First-principles data

## Li3 Te1 [Pm-3m], using the Ag3Te cell parameters
optB86b-vdW results
D(E) averaged from about 0.2 eV below to about 0.2 eV above E_F: 0.194 states/eV per atom

## Ag1 Mg1 Pt1 Sc1 [F-43m]
r²SCAN results
D(E) averaged from about 0.2 eV below to about 0.2 eV above E_F: 0.537 states/eV per atom
mean Fermi speed: 6.509 10⁵ m/s
G_H: 38.28 GPa
E_VRH: 103.0 GPa
elastic stiffness c11: 142.6 GPa
elastic stiffness c12: 95.20 GPa

## Cu1 Ga1 O6 W2 [R3]
rVV10+U results
D(E) averaged from about 0.2 eV below to about 0.2 eV above E_F: 0.527 states/eV per atom

## Al1 Mg1 Ni1 Ru1 [F-43m]
r²SCAN results
D(E) averaged from about 0.2 eV below to about 0.2 eV above E_F: 0.363 states/eV per atom
mean Fermi speed: 6.441 10⁵ m/s
polarization-averaged intraband plasma energy: 5.582 eV
⟨ρλ⟩ (orientational average): 10.59 10⁻¹⁶ Ω m²

## ordered Ge0.8Sn0.2 [R3m]
r²SCAN results
D(E) averaged from about 0.2 eV below to about 0.2 eV above E_F: 0.031 states/eV per atom

## Sn1 Ta1 Ti2 [P4/mmm]
optB86b-vdW results
D(E) averaged from about 0.2 eV below to about 0.2 eV above E_F: 0.725 states/eV per atom
mean Fermi speed: 3.501 10⁵ m/s

## Fe3 Mg1 Sn2 [P6/mmm]
GGA-PBEsol results
D(E) averaged from about 0.2 eV below to about 0.2 eV above E_F: 0.665 states/eV per atom
DOS spin polarization near E_F: -36.71 %
G_H: 57.91 GPa
E_VRH: 148.2 GPa
elastic stiffness c11: 184.6 GPa
elastic stiffness c12: 89.31 GPa

## Mo3 N1 [P-6m2]
r²SCAN+SOC results
D(E) averaged from about 0.2 eV below to about 0.2 eV above E_F: 1.120 states/eV per atom
mean Fermi speed: 2.822 10⁵ m/s

## Ga3 Ge2 Ti3 Zn1 [P-62m]
LDA results
D(E) averaged from about 0.2 eV below to about 0.2 eV above E_F: 0.601 states/eV per atom

## Ag2 Ni1 Sn1 Te4 [I-42m]
HSE06 results
remark: doubtful: the run may have ended in a false, metastable or unconverged electronic or spin state
D(E) averaged from about 0.2 eV below to about 0.2 eV above E_F: 0.575 states/eV per atom

## B4 Zr3 [Immm]
LDA results
D(E) averaged from about 0.2 eV below to about 0.2 eV above E_F: 0.477 states/eV per atom

## TaSe2 (tantalum diselenide) [R-3m], under biaxial strain of +3% in the (0001) plane
LDA+SOC results
D(E) averaged from about 0.2 eV below to about 0.2 eV above E_F: 0.671 states/eV per atom
mean Fermi speed: 4.098 10⁵ m/s

## Mg3 Rh1 Sc2 [P4/mmm]
LAK results
remark: doubtful
D(E) averaged from about 0.2 eV below to about 0.2 eV above E_F: 0.437 states/eV per atom

## C40 NbSi2 [P6422]
r²SCAN results
D(E) averaged from about 0.2 eV below to about 0.2 eV above E_F: 0.347 states/eV per atom

## AlB2-type ZrB2 [P6/mmm]
SOGGA results
D(E) averaged from about 0.2 eV below to about 0.2 eV above E_F: 0.102 states/eV per atom

## Mo1 Nb1 W2 [F-43m]
GGA-PBEsol results
remark: doubtful
D(E) averaged from about 0.2 eV below to about 0.2 eV above E_F: 0.404 states/eV per atom

## Ga1 Hf1 Pt2 [P6_3/mmc]
r²SCAN results
D(E) averaged from about 0.2 eV below to about 0.2 eV above E_F: 0.382 states/eV per atom

## LaCo2Al [R-3m]
HSE06 results
D(E) averaged from about 0.2 eV below to about 0.2 eV above E_F: 0.489 states/eV per atom
DOS spin polarization near E_F: -23.36 %
maximum atom-resolved spin moment: 2.005 μ_B

## Ga1 Ir1 La1 N1 [P4/nmm], using the LaPtGaN cell parameters
HSE03 results
D(E) averaged from about 0.2 eV below to about 0.2 eV above E_F: 0.309 states/eV per atom

## Co8 Mo1 [I4/mmm]
r²SCAN results
D(E) averaged from about 0.2 eV below to about 0.2 eV above E_F: 0.989 states/eV per atom
DOS spin polarization near E_F: -16.69 %
maximum atom-resolved spin moment: 1.812 μ_B

## Ni1 P1 Se1 [P3m1], using the NiPTe cell parameters
BEEF-vdW results
D(E) averaged from about 0.2 eV below to about 0.2 eV above E_F: 0.367 states/eV per atom
mean Fermi speed: 5.470 10⁵ m/s

## ordered W0.5Mo0.5Pt [Pmmm], using the WMoRh2 cell parameters
LAK results
D(E) averaged from about 0.2 eV below to about 0.2 eV above E_F: 0.878 states/eV per atom

## Cu1 Sc2 Zn3 [R-3m]
rSCAN results
D(E) averaged from about 0.2 eV below to about 0.2 eV above E_F: 0.595 states/eV per atom

## Au1 N1 Sn3 [Pm-3m]
HSE06 results
remark: doubtful
D(E) averaged from about 0.2 eV below to about 0.2 eV above E_F: 0.619 states/eV per atom